{"compound": "ordered HgS0.5Se0.5", "space_group": "P3m1", "method": "PBE0", "remark": "doubtful: the run may have ended in a false, metastable or unconverged electronic or spin state", "calculated E_g [eV]": 0.56}
{"compound": "HfTaFe4", "space_group": "P63mc", "method": "LAK", "calculated E_g [eV]": 0.00}
{"compound": "HfWO4", "space_group": "P4/mmm", "system": "+1.5% uniaxial strain along [001], other dimensions held", "method": "SCAN", "calculated E_g [eV]": 0.00}
{"compound": "ordered Hf0.5Ti0.5Si2", "space_group": "Amm2", "method": "PBE+SOC", "calculated E_g [eV]": 0.00}
{"compound": "ordered Na0.5Li0.5PSe2", "space_group": "Cm", "method": "DFT-PBEsol", "calculated E_g [eV]": 0.26}
{"compound": "cubic SrTiO3", "method": "DFT-PBE", "calculated E_g [eV]": 1.80, "experimental value": "band gap 3.3 eV (cubic perovskite, indirect, approximate)"}
{"compound": "AlTaO4", "space_group": "Pc", "method": "HSE06@PBE", "calculated E_g [eV]": 5.21}
{"compound": "Cs2InSbBr6", "space_group": "Fm-3m", "method": "DFT-PBE", "remark": "doubtful: the gap is so narrow that the bands may be crossed or inverted", "calculated E_g [eV]": 0.13}
{"compound": "4H-SiC", "space_group": "P63mc", "system": "initially P63mc, polymorph 1", "method": "HSE06@PBE", "calculated E_g [eV]": 3.16, "experimental value": "band gap 3.26 eV (4H, 300 K)"}
{"compound": "Ge2SiN4", "space_group": "Imma", "method": "DFT-r2SCAN", "calculated E_g [eV]": 2.87}
{"compound": "Nb6Zn7", "space_group": "R-3m", "method": "PBE+SOC", "calculated E_g [eV]": 0.00}
{"compound": "Ru2CrAg2", "space_group": "I4/mmm", "system": "at 7.5 GPa", "method": "DFT-PBEsol", "calculated E_g [eV]": 0.00}
{"compound": "CdSiSe2", "space_group": "P-6m2", "system": "-3% strain along the [0001] axis, no transverse cell relaxation", "method": "rev-vdW-DF2", "calculated E_g [eV]": 0.00}
{"compound": "Ga5InN6", "space_group": "P3m1", "system": "-0.5% biaxial strain in the (0001) plane", "method": "HSE06@PBE", "calculated E_g [eV]": 1.94}
{"compound": "CaMg9Co2", "space_group": "P6/mmm", "system": "under uniaxial strain of +1.6% in the [1-100] direction", "method": "r²SCAN+rVV10", "calculated E_g [eV]": 0.00}
{"compound": "Zr4CoNi3Si4", "space_group": "Pm", "method": "MS2", "calculated E_g [eV]": 0.00}